First-principles data

Within HISS, antimony replacing hafnium in ordered Hf$_{0.5}$Zr$_{0.5}$O$_{2}$ in No. 7 (spin state with total moment 0 μB for defect charge -3 and 1 μB for defect charge -4, metastable form of the defect at charge -4) (remark: one charge is never the lowest (negative U); the same atoms are lower as another defect; from an extrapolated curve; such barriers missed their lab check, and real ones can be far lower) is found to have a height of the crossing point above the initial-state minimum in the configuration coordinate diagram, electron capture at q = -3 of 0.31 eV and a Marcus-theory energy barrier to electron capture, initial charge -3 of 0.30 eV.